| compound | space group | case | functional | WF [eV] |
|---|---|---|---|---|
| Rh2ThB2C(100) slab | I4/mmm, #139 | 7.7 Å thin film | HSE06 hybrid DFT | 4.10 |
| Zr2MoCu | P4/mmm | (110) surface, 7.1 Å film | MGGAC | 4.31 |